## Cr1 P8 W1 (space group C2)
DFT-PBEsol results
volume per atom: 15.3 Å³/atom